GGA-PBEsol predicts that intermetallic Au<sub>2</sub>PdIn<sub>3</sub>Sn<sub>6</sub> (space group #8) ((100) in-plane biaxial strain of +1.5%) has a near-Fermi-level density of states (DOS, window half-width ≈ 0.4 eV) of 0.432 states/eV per atom, an energy relative to the unstrained structure of 2.009 meV/atom and an average in-plane stress (σ<sub>xx</sub> + σ<sub>yy</sub>)/2 (tensile > 0) of 0.851 GPa.